With TPSS, we obtain for Si5Ge3 (P1) (remark: doubtful: it includes the strain energy of another functional's geometry) an E_f of 0.16 eV per atom.

In the lab, VS (P63/mmc) shows a formation enthalpy of -188 kJ/mol (B8, 298 K). Calculations on NiAs-type VS (P63/mmc) with RPA@r2SCAN yield an E_f of -1.09 eV per atom.

Calculations on ordered Sr1.5Ca0.5Zn (P4/mmm) with WC yield an E_f of -0.08 eV per atom.

Calculations on CuAlCl4 (I-4) with PET-OMAD-S+D3(BJ) (machine-learned potential) (remark: doubtful: it relaxed to a cell whose proportions differ from the given one's by over 8%) yield an E_f of -1.21 eV per atom.

Calculations on HfRuRhGa (F-43m) with r²SCAN yield an E_f of -0.88 eV per atom.

Calculations on ScZr3Ge2 (P-4m2) with MS0 yield an E_f of -0.67 eV per atom.

With PET-OMat-S (machine-learned potential), we obtain for ordered RuAl0.5Ga0.5 (P4/mmm) an E_f of -0.45 eV per atom.

With r2SCAN+D3(BJ), we obtain for Re2S3Se (Pm) an E_f of -0.46 eV per atom.